Computed values

We ran r²SCAN on rhombohedral Ba6MoW3O18 (R3, no. 146) and found that its direction-averaged hole mass m_h (harmonic mean) is 4.428 mₑ.
We ran evGW@r²SCAN on Cs2LiInCl6 (Fm-3m) and found that its theoretical smallest direct gap is 6.308 eV.
We ran PET-OMat-S (machine-learned potential) on hexagonal LiS (P6_3/mmc, no. 194) ((0001)-plane biaxial strain: +1.5%) and found that its volume per atom is 16.8 Å^3/atom.
We ran GGA-PBEsol on orthorhombic ScAl2N3 (Amm2, no. 38) and found that its electron band mass is 0.62 mₑ.
We ran PET-MAD-S 1.6 (machine-learned potential) on monoclinic Pb5SnS5Se (Pm, no. 6) and found that its bulk modulus is 39 GPa.
When monoclinic TiSb3P (Pm, no. 6) (uniaxial strain ∥ [010]: +2%) is calculated with LDA, the theoretical bandgap is 0.00 eV.
When tetragonal CrFe2Ni9 (P4/mmm, no. 123) is calculated with r²SCAN, the net magnetic moment μ is 1.24 μ_B/atom.
When hexagonal InAlS3 (P6_3/mmc, no. 194) is calculated with r²SCAN (remark: doubtful: it includes the strain energy of another functional's geometry), the ΔE_f is -0.94 eV atom⁻¹.
When cubic Mn2FeSi (F-43m, no. 216) is calculated with HSEsol (remark: doubtful), the net magnetic moment μ is 0.50 μ_B/atom.
We ran r²SCAN on ScCrW4 (Cm) (at 1.5 GPa) and found that its a is 10.07 Å, its b lattice parameter is 3.124 Å, its length of lattice vector c is 6.325 Å, its ρ_calc is 14.67 g/cm^3, its average nearest-neighbor distance is 2.653 Å and its distance from scandium to the closest atom in its first coordination shell is 2.760 Å.
When triclinic C28H14Br2N4 (P-1, no. 2) is calculated with M06-SX, the theoretical bandgap is 0.43 eV.
We ran PET-OMAD-S (machine-learned potential) on trigonal SnSi5 (P-3m1, no. 164) and found that its volume per atom is 21.9 Å^3/atom.